Simulation summary

[GGA-PBE] trigonal K3Sb4As3 (P-3): net magnetic moment = 0.00 μB/atom
[r²SCAN] cubic NaTl2CrF6 (Fm-3m): net magnetic moment = 0.30 μB/atom
[r²SCAN+rVV10] monoclinic HgAu2S2 (C2/c): net magnetic moment = 0.00 μB/atom
[r²SCAN] trigonal SrOs2O6 (P-31m): net magnetic moment = 0.00 μB/atom
[r²SCAN+rVV10] orthorhombic TaWS4 (Pmma): net magnetic moment = 0.00 μB/atom
[r²SCAN] rhombohedral KNi2Te3 (R-3m): net magnetic moment = 0.00 μB/atom
[r²SCAN] ReRu4B5 (Amm2): net magnetic moment = 0.00 μB/atom
[GGA-PBE] cubic Ti2MoAl (Fm-3m): net magnetic moment = 0.00 μB/atom